Simulation summary

## (101̄0) HP-LaPdSn surface, 13.1 Å thick
rev-vdW-DF2 results
vacuum work function: 2.9 eV

## Sc5SnTe5 (C2/m), (100) surface, 12.2 Å film
HSE12s results
vacuum work function: 3.7 eV

## NbW2Mo (Immm), (010) surface, 4.5 Å film
AM05 results
vacuum work function: 4.2 eV

## (101̄0) chromium monogermanide surface (P6/mmm), 10.0 Å thick
HISS results
remark: doubtful
vacuum work function: 4.3 eV

## (100) Co₂ZrGe₂ surface (I4/mmm), 5.7 Å thick
r2SCAN results
vacuum work function: 4.5 eV

## FeNi2, (001) film, about 9 Å thick
EV93 results
vacuum work function: 4.1 eV

## MnS2, neutral S vacancy in a sheet, 36-atom cell
HISS results
remark: doubtful: this k-mesh is coarse for a metal
vacuum work function: 6.5 eV

## Hf₃Pt₂PdZnIn₂, slab model of the (010) surface, t_film ≈ 13 Å, surface ∥ parent {10-10}_hex, Al replacing the outermost In
HSE06 results
vacuum work function: 4.2 eV

## (101) Au₄Cu surface (I4/mmm), 5.7 Å thick
HSE06 results
vacuum work function: 4.9 eV

## (100) YPd₂Sn₂ surface (P4/nmm), 8.8 Å thick
HSE06 results
vacuum work function: 4.3 eV

## Fe₅Co₆Al, slab model of the (001) surface, parent-cubic {110} orientation, thickness of about 12 Å, with replacement of the outermost cobalt by iridium
HSE06 results
vacuum work function: 5.1 eV

## (112̄0) Zr₄InC₂S surface (P6̄m2), 6.7 Å thick
HSE06 results
vacuum work function: 3.1 eV

## (110) AuSb surface (Fm3̄m), 8.0 Å thick
HSE12s results
vacuum work function: 4.8 eV

## (001) Ti₃Ni surface (Cmcm), 6.1 Å thick
r2SCAN results
vacuum work function: 4.0 eV

## (110) Ti₃Ta₂Ru₄Co surface (P4mm), 6.4 Å thick
HISS results
vacuum work function: 4.7 eV

## (110) WMo₂Cr surface (F4̄3m), 6.5 Å thick
r2SCAN results
remark: doubtful
vacuum work function: 4.7 eV